Calculated properties

Crystal	Space group	System	Functional	Remark	Result
Fe3Ge	Pm-3m	Ir substituting for Fe, 1 in 24	HSE06	-	density of states within about 0.4 eV of the Fermi level 0.336 states/eV per atom; spin polarisation near the Fermi level -25.91 %; largest spin moment on one atom 3.094 μB
Ta3V	Fm-3m	-	MVS	-	calculated band gap 0.0 eV
Ir2CoPt	R3m	-	PBEsol	-	lattice constant a 2.691 Å; lattice constant c 25.91 Å; density 19.58 g/cm³; mean distance to the nearest neighbour 2.602 Å; shortest distance between two atoms 2.555 Å
YbAl2Si2	P-3m1	(11-20) surface, 8.3-Å-thick slab	MS-PBEl	4f levels left out	calculated smallest direct gap 0.975 eV